RPBE gives interstitial C at the Σ3 (112)[1-10] symmetric tilt grain boundary in L12 Al3Sc (solute coverage 0.61 atoms/nm²) (remark: not checked against measurements) a segregation energy at the most favorable site relative to the corresponding bulk Al$_3$Sc site, negative if segregating of -0.68 eV.